Simulation summary

(101)-oriented alpha-cristobalite SiO<sub>2</sub> with 4.9 Q3 Si-OH surface sites per nm², band of the symmetric C-H stretch of CH3 bonded to C (2 modes per cell) at the reacting site after the step O-H* + Ru(EtCp)(dmpd) → O-Ru(dmpd)* + EtCpH (dmpd = 2,4-dimethylpentadienyl), 1.6 nm² surface cell by rev-vdW-DF2 (remark: the product may have lower forms) -> mean internuclear distance r of the bonds taking part in the stretch 1.103 angstrom